DFT results

| compound | space group | method | shear modulus μ [GPa] | elastic modulus [GPa] |
|---|---|---|---|---|
| Cd1 Fe2 Te4 | I4̄ | r2SCAN | 12 | 30 |
| SrLaNiCoO6 | I-4 | r2SCAN | 74 | 195 |
| vanadium dioxide(M1) | - | r2SCAN+U | 100 | 257 |
| Co4 Li1 Mo2 N8 Zn1 | P4̄2m | r2SCAN | 49 | 133 |
| Ag1 Ba1 Sb1 | P6̄m2 | r2SCAN+rVV10 | 28 | 69 |
| Si1 Zr3 | I4̄ | r2SCAN | 57 | 147 |
| iron(III) tantalate (FeTaO₄) | P1̄ | r2SCAN+U+rVV10 | 76.9 | 203 |
| Mo19 O49 | P1 | r2SCAN+U | 20 | 48 |